Simulation summary

Q: What does ωB97M-V/SMD//B3LYP-D4 with no outer waters give for [SbOF3(OH)2]2- (solvent: water) (octahedral, S = 0)?
A: The energy of the highest occupied molecular orbital is -9.695 eV, the LUMO energy (may be a diffuse state) is 0.487 eV, the continuum-model energy of solvation is -903.3 kJ/mol and the dipole moment in the center-of-mass frame is 4.74 D.

Q: What does ωB97M-V/SMD//B3LYP-D4 with no outer waters give for the aqueous [Cr(C3H2O4)(OH)(H2O)3] complex (octahedral, quartet, ligand bound by 2 carboxyl O; ligand, in any protonation state: malonate)?
A: The energy of the highest occupied molecular orbital is -9.783 eV, the LUMO energy (may be a diffuse state) is 0.575 eV, the continuum-model energy of solvation is -228.1 kJ/mol and the net dipole moment is 16.42 D.

Task: estimate the ωB97M-V/SMD//B3LYP-D4 with no outer waters result for the aqueous [Cd(C2H3O2)(OH)(H2O)3] complex (distorted trigonal bipyramidal, singlet, ligand bound by 1 carboxyl O; ligand, in any protonation state: acetate).
Answer: energy of the highest occupied molecular orbital -10.086 eV, LUMO energy (may be a diffuse state) 0.488 eV, continuum-model energy of solvation -143.0 kJ/mol and net dipole moment 8.07 D

Q: What does ωB97M-V/SMD//B3LYP-D4 with no outer waters give for aqueous [Pt(C2H4NO2)2] (square planar, singlet, ligand bound by 2 amine N and 2 carboxyl O; ligand, in any protonation state: glycinate)?
A: The energy of the highest occupied molecular orbital is -9.467 eV, the LUMO energy (may be a diffuse state) is 0.751 eV, the continuum-model energy of solvation is -197.0 kJ/mol and the net dipole moment is 21.20 D.

Q: What does ωB97M-V/SMD//B3LYP-D4 with no outer waters give for Cr(C2H4NO2)2(H2O)2⁺ (aq) (octahedral, quartet, ligand bound by 2 amine N and 2 carboxyl O; ligand, in any protonation state: glycinate)?
A: The energy of the highest occupied molecular orbital is -10.428 eV, the LUMO energy (may be a diffuse state) is 0.478 eV, the continuum-model energy of solvation is -456.7 kJ/mol and the dipole moment in the center-of-mass frame is 22.37 D.

Q: What does ωB97M-V/SMD//B3LYP-D4 with no outer waters give for [Ag(C2O4)2]3- (solvent: water) (roughly T-shaped, singlet, ligand bound by 3 carboxyl O; ligand, in any protonation state: oxalate)?
A: The energy of the highest occupied molecular orbital is -8.742 eV, the LUMO energy (may be a diffuse state) is 0.850 eV, the continuum-model energy of solvation is -1496.2 kJ/mol and the dipole moment in the center-of-mass frame is 6.58 D.

Task: estimate the ωB97M-V/SMD//B3LYP-D4 with no outer waters result for aqueous [Y(HSO4)(H2O)8]²⁺ (tricapped trigonal prismatic, singlet, ligand bound by 1 sulfuryl O, protonated at sulfuryl O; ligand, in any protonation state: sulfate).
Answer: energy of the highest occupied molecular orbital -10.852 eV, LUMO energy (may be a diffuse state) 0.294 eV, continuum-model energy of solvation -1094.8 kJ/mol and dipole moment in the center-of-mass frame 29.52 D

Q: What does ωB97M-V/SMD//B3LYP-D4 with no outer waters give for V(C2H6O7P2)(H2O)4⁺ (aq) (octahedral, triplet, ligand bound by 2 phosphoryl O, protonated at alcohol O and phosphoryl O ×2; ligand, in any protonation state: 1-hydroxyethane-1,1-diphosphonate)?
A: The energy of the highest occupied molecular orbital is -10.070 eV, the LUMO energy (may be a diffuse state) is -0.700 eV, the continuum-model energy of solvation is -437.4 kJ/mol and the dipole moment in the center-of-mass frame is 21.41 D.

Task: estimate the ωB97M-V/SMD//B3LYP-D4 with no outer waters result for [Cd(C3H2O4)2(H2O)3]2- (solvent: water) (octahedral, singlet, ligand bound by 3 carboxyl O; ligand, in any protonation state: malonate).
Answer: energy of the highest occupied molecular orbital -9.507 eV, LUMO energy (may be a diffuse state) 0.713 eV, continuum-model energy of solvation -796.9 kJ/mol and dipole moment in the center-of-mass frame 17.35 D

Q: What does ωB97M-V/SMD//B3LYP-D4 with no outer waters give for the aqueous [VO(SO4)(H2O)4] complex (distorted octahedral, doublet, ligand bound by 1 sulfuryl O; ligand, in any protonation state: sulfate)?
A: The energy of the highest occupied molecular orbital is -10.035 eV, the LUMO energy (may be a diffuse state) is 0.159 eV, the continuum-model energy of solvation is -304.6 kJ/mol and the net dipole moment is 25.62 D.

Task: estimate the ωB97M-V/SMD//B3LYP-D4 with no outer waters result for aqueous [Hf(HPO4)(H2PO4)(OH)3(H2O)]²⁻ (distorted octahedral, singlet, ligand bound by 2 phosphoryl O, protonated at phosphoryl O ×3; ligand, in any protonation state: phosphate).
Answer: energy of the highest occupied molecular orbital -9.965 eV, LUMO energy (may be a diffuse state) 0.733 eV, continuum-model energy of solvation -822.2 kJ/mol and dipole moment in the center-of-mass frame 21.59 D

Q: What does ωB97M-V/SMD//B3LYP-D4 with no outer waters give for the [Cr(C2H7NO)(C2H8NO)(OH)(H2O)2]³⁺ complex in water (octahedral, quartet, ligand bound by 2 alcohol OH and 1 amine N, protonated at amine N and coordinated alcohol O ×2; ligand, in any protonation state: ethanolamine)?
A: The energy of the highest occupied molecular orbital is -10.563 eV, the LUMO energy (may be a diffuse state) is 0.143 eV, the continuum-model energy of solvation is -1705.4 kJ/mol and the dipole moment in the center-of-mass frame is 6.74 D.

Q: What does ωB97M-V/SMD//B3LYP-D4 with no outer waters give for the aqueous [Ge(C4H5O5)(OH)3] complex (tetrahedral, singlet, ligand bound by 1 alcohol O, protonated at carboxyl O ×2; ligand, in any protonation state: L-malate)?
A: The energy of the highest occupied molecular orbital is -10.864 eV, the LUMO energy (may be a diffuse state) is 0.632 eV, the continuum-model energy of solvation is -135.5 kJ/mol and the net dipole moment is 13.38 D.

Q: What does ωB97M-V/SMD//B3LYP-D4 with no outer waters give for the aqueous [Cu(NO3)(OH)(H2O)4] complex (octahedral, doublet, ligand bound by 1 O; ligand, in any protonation state: nitrate)?
A: The energy of the highest occupied molecular orbital is -10.040 eV, the LUMO energy (may be a diffuse state) is -0.315 eV, the continuum-model energy of solvation is -142.9 kJ/mol and the net dipole moment is 7.46 D.

Q: What does ωB97M-V/SMD//B3LYP-D4 with no outer waters give for [VF(OH)3(H2O)]− in water (trigonal bipyramidal, triplet)?
A: The energy of the highest occupied molecular orbital is -8.067 eV, the LUMO energy (may be a diffuse state) is 0.784 eV, the continuum-model energy of solvation is -323.2 kJ/mol and the dipole moment in the center-of-mass frame is 4.64 D.

Q: What does ωB97M-V/SMD//B3LYP-D4 with no outer waters give for [Ti(H2PO4)(H2O)5]²⁺ dissolved in water (octahedral, doublet, ligand bound by 1 phosphoryl O, protonated at phosphoryl O ×2; ligand, in any protonation state: phosphate)?
A: The energy of the highest occupied molecular orbital is -9.498 eV, the LUMO energy (may be a diffuse state) is 0.135 eV, the continuum-model energy of solvation is -1100.8 kJ/mol and the dipole moment in the center-of-mass frame is 28.01 D.

Task: estimate the ωB97M-V/SMD//B3LYP-D4 with no outer waters result for aqueous [Ag(NO3)(OH)]⁻ (linear, singlet, ligand bound by 1 O; ligand, in any protonation state: nitrate).
Answer: energy of the highest occupied molecular orbital -9.249 eV, LUMO energy (may be a diffuse state) 0.683 eV, continuum-model energy of solvation -229.8 kJ/mol and dipole moment in the center-of-mass frame 3.98 D

Q: What does ωB97M-V/SMD//B3LYP-D4 with no outer waters give for [Zr(C9H6NO)(OH)(H2O)4]²⁺ dissolved in water (distorted pentagonal bipyramidal, singlet, ligand bound by 1 phenolic O and 1 ring N; ligand, in any protonation state: 8-hydroxyquinolinate)?
A: The energy of the highest occupied molecular orbital is -8.339 eV, the LUMO energy (may be a diffuse state) is -0.313 eV, the continuum-model energy of solvation is -861.4 kJ/mol and the dipole moment in the center-of-mass frame is 20.95 D.

Q: What does ωB97M-V/SMD//B3LYP-D4 with no outer waters give for aqueous [TiO(C3H4O3)(OH)2]²⁻ (distorted trigonal bipyramidal, singlet, ligand bound by 1 alcohol O and 1 carboxyl O; ligand, in any protonation state: L-lactate)?
A: The energy of the highest occupied molecular orbital is -9.219 eV, the LUMO energy (may be a diffuse state) is 0.922 eV, the continuum-model energy of solvation is -851.3 kJ/mol and the dipole moment in the center-of-mass frame is 5.07 D.

Task: estimate the ωB97M-V/SMD//B3LYP-D4 with no outer waters result for Y(C6H6O7)(H2O)5⁺ (aq) (square antiprismatic, singlet, ligand bound by 1 alcohol OH and 2 carboxyl O, protonated at carboxyl O and coordinated alcohol O; ligand, in any protonation state: citrate).
Answer: energy of the highest occupied molecular orbital -10.059 eV, LUMO energy (may be a diffuse state) 0.427 eV, continuum-model energy of solvation -552.9 kJ/mol and dipole moment in the center-of-mass frame 28.39 D

Q: What does ωB97M-V/SMD//B3LYP-D4 with no outer waters give for [Ti(NO3)(H2O)5]²⁺ dissolved in water (pentagonal bipyramidal, doublet, ligand bound by 2 O; ligand, in any protonation state: nitrate)?
A: The energy of the highest occupied molecular orbital is -9.592 eV, the LUMO energy (may be a diffuse state) is -0.013 eV, the continuum-model energy of solvation is -982.3 kJ/mol and the dipole moment in the center-of-mass frame is 18.38 D.

Q: What does ωB97M-V/SMD//B3LYP-D4 with no outer waters give for Ag(C2H3N3)2⁺ (aq) (linear, singlet, ligand bound by 2 ring N, protonated at ring N ×2; ligand, in any protonation state: 1,2,4-triazole)?
A: The energy of the highest occupied molecular orbital is -10.096 eV, the LUMO energy (may be a diffuse state) is 0.824 eV, the continuum-model energy of solvation is -243.8 kJ/mol and the dipole moment in the center-of-mass frame is 2.84 D.

Task: estimate the ωB97M-V/SMD//B3LYP-D4 with no outer waters result for the aqueous [NbO(C2H4NO2)(C2H5NO2)(OH)2] complex (distorted octahedral, singlet, ligand bound by 1 amine N and 2 carboxyl O, protonated at amine N; ligand, in any protonation state: glycinate).
Answer: energy of the highest occupied molecular orbital -10.350 eV, LUMO energy (may be a diffuse state) 0.739 eV, continuum-model energy of solvation -269.0 kJ/mol and net dipole moment 25.27 D

Q: What does ωB97M-V/SMD//B3LYP-D4 with no outer waters give for the aqueous [CrO3(C2H4O2)] complex (tetrahedral, singlet, ligand bound by 1 carboxyl O, protonated at carboxyl O; ligand, in any protonation state: acetate)?
A: The energy of the highest occupied molecular orbital is -11.101 eV, the LUMO energy (may be a diffuse state) is -1.084 eV, the continuum-model energy of solvation is -71.4 kJ/mol and the net dipole moment is 10.32 D.